First-principles data

TiSi₃O₈ (R3̄m), under biaxial strain of -1.5% in the (112̄0) plane
functional: DFT (PBEsol)
hole conductivity effective mass (directional harmonic mean): 1.481 mₑ
ΔE vs. the undeformed cell: 5.281 meV/atom
average of the two in-plane principal stresses (tension taken as positive): -2.844 GPa